Computed values

| Compound | Symmetry | System | Method | Remark | Result |
|---|---|---|---|---|---|
| ScPd2Sn | P63/mmc | - | PBEsol | - | bulk modulus 134 GPa |
| orthorhombic SrCd2(110) surface | Imma | t_film = 8.5 Å | r2SCAN | - | mean distance to the nearest neighbour 3.060 Å; distance between the film's outermost nuclei 7.565 Å; shortest distance between two atoms 2.893 Å |
| trigonal KNaGe2As2(11-20) surface | P3m1 | t_film = 7.6 Å | PBEsol+D3(BJ) | - | electron affinity 2.58 eV |
| AuAsTe | - | film, in (010) orientation,, ~8 Å thick, indexed on the ordered crystal's axes, outermost As replaced by P | r2SCAN | - | density of states within about 0.2 eV of the Fermi level 0.319 states/eV per atom |
| Fe | P6/mmm | (10-10) surface, 4.5 Å film | LDA | - | density of states within about 0.2 eV of the Fermi level 1.568 states/eV per atom; spin polarisation near the Fermi level -21.28 %; largest spin moment on one atom 2.530 μB |
| tetragonal Ni3Sn(100) surface | I4/mmm | t_film = 3.8 Å | PBEsol | - | surface energy 1.85 J/m2 |
| TaWMoP3 | Pmm2 | neutral P vacancy (site 6 of 6), 48-atom cell, from the pure elements | PBEsol | - | defect formation energy 3.71 eV |
| tetragonal Ta3Ni2 | I4/mmm | - | SevenNet-0 (machine-learned potential) | - | bulk modulus 217 GPa |
| Ti2Nb2C3N | R-3m | Pb substituting for Ti, 1 in 8 | vdW-DF3-opt1 | - | density of states within about 0.4 eV of the Fermi level 0.374 states/eV per atom |
| tetragonal SrInAlTe4 | P4/nbm | - | PET-MAD-S 1.6+D3(BJ) (machine-learned potential) | - | elastic constant C44 15.77 GPa; highest zone-centre vibration of the computed cell 324.9 cm⁻¹; Poisson's ratio (Hill average) 0.252; longitudinal speed of sound in a polycrystal 3.075 km/s; transverse speed of sound in a polycrystal 1.770 km/s; elastic Debye temperature 179.8 K |
| Fe3Ni4 | Immm | - | PET-OMat-S (machine-learned potential) | - | lowest optical phonon at the zone centre (negative if imaginary) 81.06 cm⁻¹ |
| monoclinic Ca4LaY3Te7S | Cm | well-separated dopants | rev-vdW-DF2 | - | density of states within about 0.4 eV of the Fermi level 0.427 states/eV per atom |
| orthorhombic Sn3Si6C | Imm2 | - | r²SCAN+D3(BJ) | - | volume 21.5 Å³/atom |
| triclinic Pt2Pd8Sn | P-1 | neutral palladium vacancy (site 1 of 4), 33-atom supercell, referenced to the pure elements | HSE06 | doubtful: it includes the strain energy of another functional's geometry | defect formation energy 1.23 eV |
| tetragonal CuIn2AsS2(100) surface | I-4m2 | t_film = 10.2 Å | PBEsol | - | computed band gap 0.00 eV |
| rhombohedral Mg2YCu2Ge2 | R-3m | germanium-site tin, substitution level 1/8 | r2SCAN | - | density of states within about 0.4 eV of the Fermi level 0.206 states/eV per atom |